Computed values

| Compound | Symmetry | System | measured | Functional | Remark | Result |
|---|---|---|---|---|---|---|
| wurtzite beryllium telluride | - | biaxially strained by +1.2% in the (0001) plane | unstrained BeTe (F-43m): smallest direct gap = 4.1 eV (298 K) | HSE06 | - | calculated smallest direct gap 3.374 eV |
| monoclinic MgCd2PbSSe3 | Pm | - | - | r2SCAN | - | formation energy -0.85 eV/atom |
| rhombohedral PbSnSSe | R3m | [1-100] axis strained uniaxially by +0.8% | - | PBEsol | - | volume 26.1 Å³/atom |
| cubic CdCoNiPb | F-43m | - | - | SevenNet-0 (machine-learned potential) | - | longitudinal speed of sound in a polycrystal 3.440 km/s; transverse speed of sound in a polycrystal 1.217 km/s; elastic Debye temperature 162.3 K |
| tetragonal NbTiGe | I4/mmm | constrained to the NbNiGe lattice | - | vdW-DF-cx | - | density of states within about 0.2 eV of the Fermi level 0.757 states/eV per atom |
| tetragonal LaZr2Ir2 | I4/mmm | - | - | r2SCAN | - | formation energy -0.86 eV/atom |
| monoclinic Al8P3As4Sb | Pm | - | - | r2SCAN | - | electron effective mass 0.30 m_e |
| orthorhombic InAl3P3Sb | Pmm2 | +3% biaxial strain parallel to (001), zero out-of-plane strain | - | PBEsol | - | calculated band gap 0.86 eV |
| tetragonal CdZnGe2Sb4 | I-4 | - | - | HSE06 | - | calculated smallest direct gap 0.243 eV |
| rhombohedral HgSnAsSb | R3m | - | - | optB88-vdW | - | density of states within about 0.2 eV of the Fermi level 0.136 states/eV per atom |
| Sr2NbO4 | I4/mmm | - | - | r2SCAN+SOC | - | density of states within about 0.2 eV of the Fermi level 0.416 states/eV per atom |
| cubic HfRu3B | Pm-3m | - | - | mBEEF | - | formation energy -0.53 eV/atom |
| Sc2Si4O11 | P-1 | - | - | rVV10 | - | lowest optical phonon at the zone centre (negative if imaginary) -127.7 cm⁻¹ |
| trigonal PbGe8Si3 | P3m1 | - | - | BEEF-vdW | - | formation energy 0.14 eV/atom |
| rhombohedral ordered AlP0.2As0.8 | R3m | constrained to the Ga5PAs4 lattice | - | HSE06 | - | calculated smallest direct gap 2.884 eV |
| monoclinic Sc5InN6 | P2/m | - | - | B3LYP | - | volume 11.8 Å³/atom |
| half-Heusler LiAlSn | - | - | - | AM05 | - | volume 22.0 Å³/atom |
| rhombohedral MgLaPtAu | R3m | - | - | PET-MAD-S 1.6 (machine-learned potential) | - | volume 22.3 Å³/atom |
| hexagonal ScIrSi | P-62m | - | - | SCAN | - | density of states within about 0.2 eV of the Fermi level 0.294 states/eV per atom |
| orthorhombic Ga2SSe2 | Imm2 | - | - | r2SCAN | doubtful: two programs disagree under PBEsol | mean distance to the nearest neighbour 2.304 Å |
| ScCuSn | P63mc | - | - | PBEsol | - | formation energy -0.60 eV/atom |
| tetragonal CaRuIrSi2 | I-4m2 | - | - | LDA | - | volume 16.3 Å³/atom |
| orthorhombic Sc3RuGaAl2Ge2 | Amm2 | - | - | PBEsol | - | formation energy -0.79 eV/atom |
| tetragonal CsRbCa2Sb2 | P4mm | constrained to the CsRbCa2Bi2 lattice | - | r2SCAN | - | lowest optical phonon at the zone centre (negative if imaginary) 41.38 cm⁻¹; mean electronic relative permittivity 5.455; long-wavelength refractive index (mean over directions) 2.336; birefringence (extraordinary less ordinary index) -0.159 |